Computed values

bixbyite indium(III) oxide (Ia-3, no. 206), carbon-for-oxygen substitution, spin-polarized, total moment 0 μB at charge state +6 and 1 μB at charge state +5 | HISS (remark: it has rearranged away from the named sites; one charge is never the lowest (negative U); an unsure charge correction; the host also self-traps holes; from an extrapolated curve; such barriers missed their lab check, and real ones can be far lower) | hole capture barrier from Marcus theory (initial charge state +5) 0.54 eV
monoclinic HfO2 (P21/c), C on O's site next to Sn on Hf's site, on the O site with 3 Hf neighbours at a mean 2.08 Å, net spin 0 μB at charge +2 and 1 μB at charge +1, in a metastable form at charge +2 | r2SCAN (remark: a lower electronic state was found; one charge is never the lowest (negative U); such barriers missed their lab check, and real ones can be far lower) | electron capture barrier from Marcus theory (initial charge state +2) 0.65 eV
hexagonal lanthana, chromium-for-lanthanum substitution, spin-polarized, total moment 1 μB at charge state +2 and 2 μB at charge state +1 | DD-r²SCAN (remark: the host also self-traps holes; such barriers missed their lab check, and real ones can be far lower) | hole capture barrier from Marcus theory (initial charge state +1) 0.01 eV
bixbyite yttria, copper-for-yttrium substitution, Y site with O coordination number 6 and average bond distance 2.28 Å, supercell moment 1 μB for charge +1, 2 μB for charge 0, metastable atomic arrangement for charge 0 | DD-r²SCAN (remark: the host also self-traps holes; such barriers missed their lab check, and real ones can be far lower) | hole capture barrier from Marcus theory (initial charge state 0) 0.01 eV
4H-SiC (P63mc), O on C's site next to interstitial H, on the quasi-cubic site of C, net spin 1 μB at charge 0 and 0 μB at charge -1, in a metastable form at charge 0 | DD-r²SCAN (remark: one vibration describes it poorly; from an extrapolated curve; such barriers missed their lab check, and real ones can be far lower) | electron capture barrier from Marcus theory (initial charge state 0) 0.18 eV | hole capture barrier from Marcus theory (initial charge state -1) 0.66 eV
diamond-cubic Ge (Fd-3m), N on Ge's site next to interstitial O, net spin 0 μB at charge +1 and 1 μB at charge 0 | DD-r²SCAN (remark: other motions may carry the capture; the carrier moves to other atoms on the way, and a lower barrier may exist; such barriers missed their lab check, and real ones can be far lower) | electron capture barrier from Marcus theory (initial charge state +1) 0.09 eV
ZB gallium(III) arsenide, tungsten-for-gallium substitution, spin-polarized, total moment 2 μB at charge state +1 and 1 μB at charge state 0 | HISS (remark: the spin is unsure; such barriers missed their lab check, and real ones can be far lower) | electron capture barrier from Marcus theory (initial charge state +1) 1.06 eV
monoclinic ZrO2 (P21/c), interstitial C, net spin 1 μB at charge -1 and 0 μB at charge -2, in a metastable form at charge -1 | r2SCAN (remark: one charge is never the lowest (negative U); the host also self-traps holes; such barriers missed their lab check, and real ones can be far lower) | hole capture barrier from Marcus theory (initial charge state -2) 0.56 eV
α-aluminum oxide (R-3c, no. 167), tungsten at an interstitial site, spin-polarized, total moment 2 μB at charge state +2 and 1 μB at charge state +1 | r2SCAN (remark: such barriers missed their lab check, and real ones can be far lower) | electron capture barrier from Marcus theory (initial charge state +2) 0.41 eV
wurtzite GaN (P63mc), interstitial F next to interstitial H, net spin 1 μB at charge +1 and 0 μB at charge 0, in a metastable form at charge 0 | HISS (remark: the same atoms are lower as another defect; the carrier changes its orbital on the way; from an extrapolated curve; such barriers missed their lab check, and real ones can be far lower) | electron capture barrier from Marcus theory (initial charge state +1) 0.19 eV | hole capture barrier E_b (classical, CCD, initial charge state q = 0) 0.42 eV | hole capture barrier from Marcus theory (initial charge state 0) 0.21 eV
zincblende gallium(III) phosphide, iridium-for-gallium substitution, net magnetization 0 μB (q = 0), 1 μB (q = -1), metastable geometry for q = -1 | r2SCAN (remark: the spin is unsure; such barriers missed their lab check, and real ones can be far lower) | electron capture barrier from Marcus theory (initial charge state 0) 0.73 eV | hole capture barrier from Marcus theory (initial charge state -1) 1.24 eV
wurtzite AlN (P63mc), Sc on Al's site next to a vacancy of Al, net spin 3 μB at charge 0 and 2 μB at charge -1 | HISS (remark: the spin is unsure; the carrier changes its orbital on the way; such barriers missed their lab check, and real ones can be far lower) | hole capture barrier from Marcus theory (initial charge state -1) 0.56 eV
low quartz (silicon dioxide), hydrogen–phosphorus defect pair (H_i–P_Si), net magnetization 1 μB (q = +1), 0 μB (q = 0), metastable geometry for q = 0 | DD-r²SCAN (remark: it has rearranged away from the named sites; one charge is never the lowest (negative U); one vibration describes it poorly; such barriers missed their lab check, and real ones can be far lower) | electron capture barrier from Marcus theory (initial charge state +1) 1.90 eV | hole capture barrier from Marcus theory (initial charge state 0) 0.76 eV
tetragonal SrTiO3 (I4/mcm), Ni on Ti's site, net spin 0 μB at charge 0 and 1 μB at charge -1 | HISS (remark: one charge is never the lowest (negative U); the carrier changes its orbital on the way; depends on the cell's size; may include a distortion of the host itself; such barriers missed their lab check, and real ones can be far lower) | electron capture barrier from Marcus theory (initial charge state 0) 0.54 eV | hole capture barrier E_b (classical, CCD, initial charge state q = -1) 0.01 eV | hole capture barrier from Marcus theory (initial charge state -1) 0.02 eV
c-silicon, carbon–bismuth defect pair (C_Si–Bi_Si), spin-polarized, total moment 0 μB at charge state +1 and 1 μB at charge state 0 | r2SCAN (remark: such barriers missed their lab check, and real ones can be far lower) | electron capture barrier from Marcus theory (initial charge state +1) 0.02 eV | hole capture barrier from Marcus theory (initial charge state 0) 0.08 eV
HZO (HfZrO4) (Pc, no. 7), vacancy–scandium defect pair (V_O–Sc_Hf), at an O site coordinated by 2 Hf and 1 Zr (mean distance 2.11 Å), magnetic moment 1 μB in charge state -2 and 0 μB in charge state -3, metastable configuration in charge state -2 | r2SCAN (remark: the pair isn't bound at some charges; from an extrapolated curve; such barriers missed their lab check, and real ones can be far lower) | electron capture barrier from Marcus theory (initial charge state -2) 0.15 eV